Simulation summary

When C7H9NO2Se (P1) (on the lattice of C7H9NO2S) is calculated with rVV10 (remark: doubtful: the cell isn't fully relaxed), the m_h* (harmonic average over directions) is 3.325 m_0.